crystal & case & theory & remark & stable charge with the Fermi level at the VBM of Al0.25Ga0.75N [e] & stable charge with the Fermi level at the CBM of Al0.25Ga0.75N [e] \\
\hline
Ga vacancy with added 3 H near the interface of Si3N4 on the polar faces of Al0.25Ga0.75N & interface 1: metal-face Al$_{0.25}$Ga$_{0.75}$N(0001)/Si$_3$N$_4$, 3.2 Å into Al$_{0.25}$Ga$_{0.75}$N & HSE06 & one site in one model; shallow levels aren't counted & 1 & 0.00 \\
N at the O site near the Al$_{0.25}$Ga$_{0.75}$N(0001) interface with Al$_2$O$_3$ on top & 1.0 Å into amorphous Al$_2$O$_3$ from interface 1, Ga face (0001) of Al$_{0.25}$Ga$_{0.75}$N against Al$_2$O$_3$, site bonded to 2 Al + 1 Ga & HISS & one site in one model; shallow levels aren't counted; the defect moves or rebonds away from this site; a nearby site is lower; a lower state of another sort isn't counted; includes a wider rearrangement of the stack; a more oxidized form may be more stable & 5 & -1 \\